Hf0.5Zr0.5O2:Cd (Pca2₁, 9.38% cation-site substitution, 4.69% of O sites vacant for charge balance), stress-free, one quasi-random Zr15Hf14Cd3O61 cell | r²SCAN+rVV10 (remark: the polar phase is strongly distorted; a more distorted form of the stress-free polar phase is lower) | mean Bader charge of Cd 1.35 e | mean Bader charge of Hf 2.72 e | mean Bader charge of Zr 2.68 e | mean Bader charge of O -1.35 e
random zinc-blende Cd0.75Mg0.25Te alloy | DFT-r2SCAN | mean Bader charge of Cd 0.62 e | mean Bader charge of Mg 1.60 e | mean Bader charge of Te -0.87 e
Cd-doped tetragonal (P42/nmc) ZrO2 with Cd on 9.38% of cation sites and compensating vacancies on 4.69% of O sites, stress-free, one quasi-random Zr29Cd3O61 cell | r²SCAN+rVV10 (remark: the tetragonal cell is distorted, and is tetragonal only on average) | mean Bader charge of Cd 1.35 e | mean Bader charge of Zr 2.69 e | mean Bader charge of O -1.35 e